DFT results

| Compound | System | Method | Remark | Result |
|---|---|---|---|---|
| Si(100)-(2×1) with two H atoms per dimer, one at each end | Cl atom (in Cl4HMo; bonded to Mo; 5.1 Å above the adsorbate-free surface's top heavy atom) of reacted MoOCl4 (split into Cl4Mo (on H) and O (on Si)), coverage 0.85 per nm² | r²SCAN on r²SCAN+rVV10 geometries | other products may be lower; less sure, as electrons probably drifted into a level that the hole pulls down | Bader charge of Cl (with the core hole, counting its charge) 0.10 e; adsorbate's gain of Bader electrons with the core hole (which overstates the charge transfer) 0.22 |
| W(110) (clean surface) | Cl atom (in AlCl2; bonded to Al, and to W of the surface) of the adsorbed product of the step AlCl3 → AlCl2* + Cl*, coverage 0.88 per nm² | r²SCAN on r²SCAN+rVV10 geometries | the product may have lower forms | Bader charge of Cl (ground state) -0.75 e; Bader charge of Cl (with the core hole, counting its charge) -0.12 e; adsorbate's gain of Bader electrons with the core hole (which overstates the charge transfer) 0.65 |